Computed values

FeMnO3 (space group R-3) by HSE → density of states N(E) averaged over approximately EF ± 0.2 eV 0.170 states/eV per atom, DOS spin polarization near EF -100 %, maximum local spin moment 3.992 μB
Hg1 In1 Sc2 (space group Fm3̄m) by GGA-PBEsol → density of states N(E) averaged over approximately EF ± 0.2 eV 0.989 states/eV per atom, average vF 2.361 10⁵ m/s
As1 Pt1 Sr1 (space group P6̄m2) by rSCAN → density of states N(E) averaged over approximately EF ± 0.2 eV 0.462 states/eV per atom, average vF 6.288 10⁵ m/s
C1 N1 Sc4 (space group P2/m) by DFT-LDA → density of states N(E) averaged over approximately EF ± 0.2 eV 0.958 states/eV per atom
orthorhombic CrB, [100]–[010] shear strain: +2.4% by r²SCAN → density of states N(E) averaged over approximately EF ± 0.2 eV 0.605 states/eV per atom, average vF 3.616 10⁵ m/s, strain energy 3.551 meV per atom, τ 5.741 GPa
Sc2N (space group R-3m) by rVV10 → density of states N(E) averaged over approximately EF ± 0.2 eV 0.849 states/eV per atom, G_Hill 48.14 GPa, aggregate Young's modulus Y (VRH) 124.7 GPa, elastic stiffness coefficient c11 231.6 GPa, elastic stiffness coefficient c12 64.31 GPa, elastic stiffness coefficient c13 33.08 GPa
Ge1 Si4 Sn3 (space group Pmm2), (010) biaxial strain, ε = +1.6% by GGA-PBEsol → density of states N(E) averaged over approximately EF ± 0.2 eV 0.069 states/eV per atom, strain energy 5.483 meV per atom, direction-averaged in-plane stress σip (positive for tension) 2.085 GPa
Al1 Mg1 Y4 Zn2 (space group R3̄m) by HSE → density of states N(E) averaged over approximately EF ± 0.2 eV 0.643 states/eV per atom